Computed values

[PBE+D3(BJ)] Sc2Sb2SeTe5 (Pm): E_form = -0.73 eV/atom
[r2SCAN] Mg2ZnSe2S (Cmc21), using the Mg2CdSe2S cell parameters: average distance from each atom to its closest neighbor = 2.484 Å, mean Zn-site bond distance (CN = 4) = 2.472 Å
[PBE] ordered Ga0.5Al0.5Sb (Cm), ε_[100] = +1.2%, uniaxial (remark: doubtful): m_e* = 0.05 m_0
[PET-OMat-S (machine-learned potential)] Co10Rh5Ni (Pm): V/N = 12.0 Å^3/atom
[PBE] Fe3CoB2 (Fmm2), +2.4% uniaxial strain along [010]: near-Fermi-level density of states (DOS, window half-width ≈ 0.2 eV) = 0.768 states/eV per atom, spin polarisation of the electronic states near the Fermi level = -20.62 %, largest on-site spin moment = 2.029 μ_B, energy difference ΔE with respect to the unstrained lattice = 5.540 meV/atom, uniaxial tensile stress (negative in compression) = 7.760 GPa
[r2SCAN] Pb2GeSi5 (Cm): near-Fermi-level density of states (DOS, window half-width ≈ 0.2 eV) = 0.065 states/eV per atom
[r2SCAN] Co2NiSi6 (I4/mmm), +2% (001) biaxial strain: near-Fermi-level density of states (DOS, window half-width ≈ 0.2 eV) = 0.228 states/eV per atom
[PET-MAD-S 1.6 (machine-learned potential)] Na2FCl (R-3m): V/N = 16.8 Å^3/atom
[WC] AuAg2AsS4 (P-42m): E_form = 0.04 eV/atom
[PBEsol] YSc2InN4 (Pmm2), +2% biaxial strain in the (001) plane: V/N = 12.7 Å^3/atom
[PBEsol] Zn2InGaO5 (P63/mmc), +3% (0001) biaxial strain: V/N = 12.2 Å^3/atom
[LDA (VWN)] NbMoS3Se (P3m1), at 1.5 GPa: near-Fermi-level density of states (DOS, window half-width ≈ 0.4 eV) = 0.363 states/eV per atom